{"compound": "amorphous In-Ga-Zn oxide (In:Ga:Zn = 1:2:1)", "system": "H atom (of a hydroxyl; nearest O at 0.967 and 2.52 Å; its O has Zn at 1.93 Å (which has 6 O), Zn at 2.02 Å (5 O)) at interstitial H (charge -1; as a hydroxyl; nearest metals Zn at 2.3 Å, Zn at 2.4 Å, Zn at 2.6 Å, Ga at 2.8 Å and Ga at 3.5 Å)", "method": "HSE06 on r2SCAN geometries", "remark": "such values missed their lab check, which had only other elements; a learned potential made the glass; metals trap two of the electrons, and in HSE06 such forms are almost never as stable as charge +1; includes a lasting rearrangement of the glass", "²H quadrupolar coupling constant (C_Q) [MHz]": 0.302, "η (EFG)": 0.06}
{"compound": "amorphous In-Zn oxide (In:Zn = 2:1)", "system": "H atom (neighbours Zn at 1.74 Å (which has 3 O), In at 2.04 Å (4 O); nearest O at 2.87 and 2.98 Å; H at 2.18 Å) at an O vacancy holding two H (charge +2; as one H on metal and a hydroxyl; the missing O was bonded to 1 In and 2 Zn; nearest metals Zn at 1.7 Å, In at 2.1 Å, Zn at 2.5 Å, In at 3.4 Å and In at 3.5 Å)", "method": "HSE06 on r2SCAN geometries", "remark": "such values missed their lab check, which had only other elements; a learned potential made the glass", "²H quadrupolar coupling constant (C_Q) [MHz]": 0.059, "η (EFG)": 0.06}
{"compound": "amorphous indium zinc oxide with an atomic In:Zn ratio of 1:3", "system": "H atom (neighbours Zn at 1.61 Å (which has 3 O), In at 1.87 Å (4 O); nearest O at 2.42 and 2.54 Å) at interstitial H (charge -1; as H on metal; nearest metals Zn at 1.6 Å, In at 1.9 Å, Zn at 2.7 Å, Zn at 3.0 Å and Zn at 3.1 Å)", "method": "LAK on r2SCAN geometries", "remark": "such values missed their lab check, which had only other elements; a learned potential made the glass; usually not the lowest form at this charge", "²H quadrupolar coupling constant (C_Q) [MHz]": 0.060, "η (EFG)": 0.62}
{"compound": "amorphous In-Zn oxide (In:Zn = 1:1)", "system": "H atom (neighbours Zn at 1.62 Å (which has 3 O), In at 1.86 Å (4 O); nearest O at 2.46 and 2.50 Å; H at 2.20 Å) at an O vacancy holding two H (charge 0; as two H on metals; the missing O was bonded to 3 In and 1 Zn; nearest metals Zn at 1.9 Å, In at 2.1 Å, In at 2.2 Å, In at 2.8 Å and In at 3.0 Å)", "method": "r2SCAN", "remark": "such values missed their lab check, which had only other elements; a learned potential made the glass", "²H quadrupolar coupling constant (C_Q) [MHz]": 0.073, "η (EFG)": 0.32}
{"compound": "amorphous In-Ga oxide (In:Ga = 1:5)", "system": "H atom (neighbours Ga at 1.59 Å (which has 4 O), Ga at 1.87 Å (4 O); nearest O at 2.28 and 2.57 Å) at an O vacancy holding one H (charge +1; as H on metal; the missing O was bonded to 3 Ga; nearest metals Ga at 1.8 Å, Ga at 2.0 Å, Ga at 2.1 Å, Ga at 3.1 Å and Ga at 3.6 Å)", "method": "r2SCAN", "remark": "such values missed their lab check, which had only other elements; a learned potential made the glass", "²H quadrupolar coupling constant (C_Q) [MHz]": 0.089, "η (EFG)": 0.14}
{"compound": "amorphous In-Zn oxide (In:Zn = 5:1)", "system": "H atom (neighbours In at 1.86 Å (which has 3 O); nearest O at 2.61 and 2.70 Å) at an O vacancy holding two H (charge 0; as two H on metals; the missing O was bonded to 3 In; nearest metals In at 1.8 Å, In at 2.2 Å, In at 2.3 Å, In at 3.1 Å and In at 3.3 Å)", "method": "LAK on r2SCAN geometries", "remark": "such values missed their lab check, which had only other elements; a learned potential made the glass; includes a lasting rearrangement of the glass", "²H quadrupolar coupling constant (C_Q) [MHz]": 0.039, "η (EFG)": 0.26}
{"compound": "amorphous InGaZnO4 of low density (5.53 g/cm³)", "system": "H atom (neighbours In at 1.73 Å (which has 4 O); nearest O at 2.27 and 2.79 Å) at an O vacancy with one H 4.3 Å away (charge +1; as H on metal; the missing O was bonded to 3 Ga and 1 Zn; the metals nearest to the vacant site are Ga at 2.1 Å, Zn at 2.2 Å, Ga at 2.4 Å, Ga at 2.5 Å and Ga at 3.1 Å)", "method": "LAK on r2SCAN geometries", "remark": "such values missed their lab check, which had only other elements; a learned potential made the glass; the structure isn't a minimum in HSE06", "²H quadrupolar coupling constant (C_Q) [MHz]": 0.056, "η (EFG)": 0.05}
{"compound": "amorphous Ga₂O₃ (a-Ga₂O₃)", "system": "H atom (of a hydroxyl; nearest O at 1.021 and 1.52 Å; its O has Ga at 1.85 Å (which has 4 O), Ga at 1.93 Å (5 O)) at interstitial H (charge +1; as a hydroxyl; nearest metals Ga at 2.3 Å, Ga at 2.3 Å, Ga at 2.5 Å, Ga at 2.5 Å and Ga at 3.1 Å)", "method": "LAK on r2SCAN geometries", "remark": "such values missed their lab check, which had only other elements; a learned potential made the glass", "²H quadrupolar coupling constant (C_Q) [MHz]": 0.137, "η (EFG)": 0.12}
{"compound": "amorphous In₂O₃ (a-In₂O₃)", "system": "H atom (of a hydroxyl; nearest O at 1.027 and 1.44 Å; its O has In at 2.11 Å (which has 5 O), In at 2.25 Å (4 O), In at 2.46 Å (5 O)) at interstitial H (charge -1; as a hydroxyl; nearest metals In at 2.5 Å, In at 2.7 Å, In at 2.8 Å, In at 2.9 Å and In at 2.9 Å)", "method": "HSE06 on r2SCAN geometries", "remark": "such values missed their lab check, which had only other elements; a learned potential made the glass; it may ionize in a larger cell; metals trap two of the electrons, and in HSE06 such forms are almost never as stable as charge +1; includes a lasting rearrangement of the glass", "²H quadrupolar coupling constant (C_Q) [MHz]": 0.140, "η (EFG)": 0.07}
{"compound": "amorphous indium gallium zinc oxide with an atomic ratio of In:Ga:Zn = 10:1:1", "system": "H atom (neighbours In at 1.95 Å (which has 4 O), In at 2.02 Å (4 O); nearest O at 2.72 and 2.80 Å) at an O vacancy holding one H (charge +1; as H on metal; the missing O was bonded to 4 In; nearest metals In at 2.1 Å, In at 2.1 Å, In at 2.5 Å, In at 2.9 Å and Zn at 3.7 Å)", "method": "r2SCAN", "remark": "such values missed their lab check, which had only other elements; a learned potential made the glass", "²H quadrupolar coupling constant (C_Q) [MHz]": 0.040, "η (EFG)": 0.54}
{"compound": "amorphous indium gallium oxide with an atomic In:Ga ratio of 2:1", "system": "H atom (of a hydroxyl; nearest O at 0.989 and 1.83 Å; its O has In at 2.20 Å (which has 6 O), In at 2.20 Å (7 O), In at 2.48 Å (6 O)) at interstitial H (charge +1; as a hydroxyl; nearest metals In at 2.5 Å, In at 2.6 Å, Ga at 2.6 Å, In at 3.0 Å and In at 3.3 Å)", "method": "LAK on r2SCAN geometries", "remark": "such values missed their lab check, which had only other elements; a learned potential made the glass", "²H quadrupolar coupling constant (C_Q) [MHz]": 0.226, "η (EFG)": 0.03}
{"compound": "amorphous indium gallium oxide with an atomic In:Ga ratio of 3:1", "system": "H atom (neighbours Ga at 1.81 Å (which has 4 O), In at 1.96 Å (5 O), In at 2.23 Å (5 O); nearest O at 2.44 and 2.49 Å) at an O vacancy holding one H (charge +1; as H on metal; the missing O was bonded to 3 In and 1 Ga; nearest metals Ga at 2.0 Å, In at 2.1 Å, In at 2.2 Å, In at 2.4 Å and In at 3.6 Å)", "method": "HSE06 on r2SCAN geometries", "remark": "such values missed their lab check, which had only other elements; a learned potential made the glass", "²H quadrupolar coupling constant (C_Q) [MHz]": -0.030, "η (EFG)": 0.88}
{"compound": "amorphous indium gallium zinc oxide with an atomic ratio of In:Ga:Zn = 2:3:1", "system": "H atom (neighbours Zn at 1.60 Å (which has 3 O), Zn at 1.77 Å (4 O); nearest O at 2.74 and 2.78 Å) at interstitial H (charge -1; as H on metal; nearest metals Zn at 1.6 Å, Zn at 1.8 Å, In at 2.6 Å, Ga at 3.1 Å and Ga at 3.4 Å)", "method": "HSE06 on r2SCAN geometries", "remark": "such values missed their lab check, which had only other elements; a learned potential made the glass; usually not the lowest form at this charge; includes a lasting rearrangement of the glass", "²H quadrupolar coupling constant (C_Q) [MHz]": 0.055, "η (EFG)": 0.69}
{"compound": "amorphous Ga-Zn oxide (Ga:Zn = 1:1)", "system": "H atom (neighbours Ga at 1.65 Å (which has 3 O), Zn at 1.78 Å (3 O); nearest O at 2.78 and 2.88 Å) at an O vacancy holding one H (charge +1; as H on metal; the missing O was bonded to 2 Ga and 1 Zn; nearest metals Zn at 1.9 Å, Ga at 2.0 Å, Ga at 3.1 Å, Zn at 3.3 Å and Zn at 3.5 Å)", "method": "HSE06 on r2SCAN geometries", "remark": "such values missed their lab check, which had only other elements; a learned potential made the glass", "²H quadrupolar coupling constant (C_Q) [MHz]": 0.074, "η (EFG)": 0.24}
{"compound": "amorphous indium gallium zinc oxide with an atomic ratio of In:Ga:Zn = 1:3:6", "system": "H atom (neighbours Zn at 1.62 Å (which has 3 O), In at 1.94 Å (5 O); nearest O at 2.62 and 2.68 Å) at an O vacancy holding one H (charge -1; as H on metal; the missing O was bonded to 3 In and 1 Zn; nearest metals In at 2.1 Å, Zn at 2.3 Å, In at 2.4 Å, In at 2.4 Å and In at 3.1 Å)", "method": "r2SCAN", "remark": "such values missed their lab check, which had only other elements; a learned potential made the glass; it may ionize in a larger cell; metals trap two of the electrons, and in HSE06 such forms are almost never as stable as charge +1", "²H quadrupolar coupling constant (C_Q) [MHz]": 0.062, "η (EFG)": 0.32}
{"compound": "amorphous indium gallium oxide with an atomic In:Ga ratio of 1:1", "system": "H atom (neighbours In at 1.80 Å (which has 5 O), In at 2.12 Å (5 O); nearest O at 2.60 and 2.60 Å) at interstitial H (charge -1; as H on metal; nearest metals In at 1.8 Å, In at 2.1 Å, In at 3.1 Å, Ga at 3.3 Å and Ga at 3.3 Å)", "method": "HSE06 on r2SCAN geometries", "remark": "such values missed their lab check, which had only other elements; a learned potential made the glass; usually not the lowest form at this charge; includes a lasting rearrangement of the glass", "²H quadrupolar coupling constant (C_Q) [MHz]": 0.068, "η (EFG)": 0.11}
{"compound": "amorphous indium gallium zinc oxide with an atomic ratio of In:Ga:Zn = 1:3:2", "system": "H atom (of a hydroxyl; nearest O at 0.971 and 2.06 Å; its O has Ga at 1.88 Å (which has 5 O), Zn at 2.10 Å (5 O)) at an O vacancy holding two H (charge +2; as one H on metal and a hydroxyl; the missing O was bonded to 1 Ga and 3 Zn; nearest metals Zn at 1.8 Å, Zn at 1.9 Å, Ga at 2.2 Å, Zn at 2.9 Å and Ga at 3.3 Å)", "method": "r2SCAN", "remark": "such values missed their lab check, which had only other elements; a learned potential made the glass", "²H quadrupolar coupling constant (C_Q) [MHz]": 0.277, "η (EFG)": 0.07}
{"compound": "amorphous Ga-Zn oxide (Ga:Zn = 2:1)", "system": "H atom (neighbours Zn at 1.63 Å (which has 3 O), Ga at 1.79 Å (4 O); nearest O at 2.39 and 2.60 Å) at an O vacancy holding one H (charge +1; as H on metal; the missing O was bonded to 2 Ga and 2 Zn; nearest metals Zn at 1.9 Å, Ga at 1.9 Å, Zn at 2.4 Å, Ga at 2.4 Å and Zn at 3.4 Å)", "method": "LAK on r2SCAN geometries", "remark": "such values missed their lab check, which had only other elements; a learned potential made the glass", "²H quadrupolar coupling constant (C_Q) [MHz]": 0.073, "η (EFG)": 0.31}
{"compound": "amorphous indium gallium zinc oxide with an atomic ratio of In:Ga:Zn = 3:1:1", "system": "H atom (of a hydroxyl; nearest O at 0.990 and 1.84 Å; its O has Zn at 2.02 Å (which has 4 O), In at 2.19 Å (6 O), In at 2.35 Å (6 O)) at interstitial H (charge +1; as a hydroxyl; nearest metals Zn at 2.3 Å, In at 2.6 Å, In at 2.6 Å, In at 2.6 Å and In at 3.0 Å)", "method": "LAK on r2SCAN geometries", "remark": "such values missed their lab check, which had only other elements; a learned potential made the glass; the structure isn't a minimum in HSE06; includes a lasting rearrangement of the glass", "²H quadrupolar coupling constant (C_Q) [MHz]": 0.221, "η (EFG)": 0.08}
{"compound": "amorphous Ga-Zn oxide (Ga:Zn = 5:1)", "system": "H atom (neighbours Ga at 1.55 Å (which has 3 O), Zn at 2.02 Å (4 O); nearest O at 2.69 and 2.70 Å) at interstitial H (charge -1; as H on metal; nearest metals Ga at 1.5 Å, Zn at 2.0 Å, Ga at 3.0 Å, Ga at 3.3 Å and Ga at 3.3 Å)", "method": "LAK on r2SCAN geometries", "remark": "such values missed their lab check, which had only other elements; a learned potential made the glass; usually not the lowest form at this charge; includes a lasting rearrangement of the glass", "²H quadrupolar coupling constant (C_Q) [MHz]": 0.081, "η (EFG)": 0.16}
{"compound": "amorphous gallium zinc oxide with an atomic Ga:Zn ratio of 1:2", "system": "H atom (of a hydroxyl; nearest O at 1.002 and 1.60 Å; its O has Ga at 1.85 Å (which has 4 O), Zn at 2.00 Å (4 O), Zn at 2.32 Å (5 O)) at interstitial H (charge +1; as a hydroxyl; nearest metals Zn at 2.2 Å, Ga at 2.5 Å, Zn at 2.5 Å, Zn at 2.9 Å and Ga at 3.0 Å)", "method": "LAK on r2SCAN geometries", "remark": "such values missed their lab check, which had only other elements; a learned potential made the glass", "²H quadrupolar coupling constant (C_Q) [MHz]": 0.184, "η (EFG)": 0.08}
{"compound": "amorphous indium gallium zinc oxide with an atomic ratio of In:Ga:Zn = 3:2:1", "system": "H atom (of a hydroxyl; nearest O at 0.978 and 2.36 Å; its O has Ga at 1.98 Å (which has 4 O), In at 2.17 Å (6 O)) at interstitial H (charge -1; as a hydroxyl; nearest metals Ga at 2.4 Å, In at 2.5 Å, In at 2.8 Å, In at 3.0 Å and In at 3.6 Å)", "method": "HSE06 on r2SCAN geometries", "remark": "such values missed their lab check, which had only other elements; a learned potential made the glass; it may ionize in a larger cell; metals trap two of the electrons, and in HSE06 such forms are almost never as stable as charge +1", "²H quadrupolar coupling constant (C_Q) [MHz]": 0.264, "η (EFG)": 0.08}
{"compound": "amorphous indium gallium zinc oxide with an atomic ratio of In:Ga:Zn = 2:1:1", "system": "H atom (neighbours Zn at 1.66 Å (which has 4 O), In at 1.98 Å (5 O); nearest O at 2.42 and 2.48 Å) at an O vacancy holding one H (charge -1; as H on metal; the missing O was bonded to 1 In, 1 Ga and 1 Zn; nearest metals Ga at 1.5 Å, In at 1.8 Å, Zn at 2.1 Å, In at 3.6 Å and In at 3.6 Å)", "method": "LAK on r2SCAN geometries", "remark": "such values missed their lab check, which had only other elements; a learned potential made the glass; it may ionize in a larger cell; metals trap two of the electrons, and in HSE06 such forms are almost never as stable as charge +1", "²H quadrupolar coupling constant (C_Q) [MHz]": 0.045, "η (EFG)": 0.48}
{"compound": "amorphous In-Ga-Zn oxide (In:Ga:Zn = 4:1:1)", "system": "H atom (neighbours In at 1.93 Å (which has 5 O), In at 2.08 Å (5 O); nearest O at 2.81 and 2.84 Å) at an O vacancy holding one H (charge +1; as H on metal; the missing O was bonded to 4 In; nearest metals In at 2.1 Å, In at 2.2 Å, In at 2.3 Å, In at 2.8 Å and In at 3.8 Å)", "method": "r2SCAN", "remark": "such values missed their lab check, which had only other elements; a learned potential made the glass", "²H quadrupolar coupling constant (C_Q) [MHz]": 0.048, "η (EFG)": 0.14}